Computed values

Calculations on Ca2In4O3S5 in Cm, no. 8 with PBEsol yield an electron effective mass of 0.25 m0.
Calculations on AsNaS2 in Pm, no. 6 with PBEsol yield an electron effective mass of 0.25 m0.
With r2SCAN+D3(BJ)-ATM, we obtain for Cl4In3O4V in Fmm2, no. 42 (remark: doubtful) an electron effective mass of 5.67 m0.
With WC, we obtain for AsKOSr2 in P4/mmm, no. 123 an electron effective mass of 0.13 m0.
With r2SCAN, we obtain for Tl2BiAsTe4 in P2/m an electron effective mass of 0.11 m0.
With r2SCAN+D3(BJ), we obtain for BrClN in P-1, no. 2 (remark: doubtful) an electron effective mass of 1.61 m0.
Calculations on AsBiRh2Ti2 in P-4m2, no. 115 with optB86b-vdW (remark: doubtful) yield an electron effective mass of 0.69 m0.
With r2SCAN+D3(BJ), we obtain for ordered Si0.5Ge0.5S2 in I41/a, no. 88 an electron effective mass of 0.39 m0.
Calculations on SnGeSi2O8 in Cmm2 with PBEsol yield an electron effective mass of 0.31 m0.
Calculations on Al2AsIn4Sb5 in P3m1, no. 156 with HSE06 yield an electron effective mass of 0.05 m0.
With optB86b-vdW, we obtain for NaLiBe2P2 in P-3m1 an electron effective mass of 0.41 m0.
Calculations on Cd2MgTe5Zn2 in P1, no. 1 with LDA yield an electron effective mass of 0.09 m0.
With r2SCAN+D3(BJ), we obtain for Br6Li2Te in P-31m, no. 162 (remark: doubtful) an electron effective mass of 0.73 m0.
With OFR2, we obtain for Hg3Mg3S4Se2 in Cm, no. 8 an electron effective mass of 0.14 m0.
Calculations on AgAlGeO4 in I-4, no. 82 with r2SCAN yield an electron effective mass of 0.40 m0.
With LDA, we obtain for Ba2CN2BrCl in Cm an electron effective mass of 0.44 m0.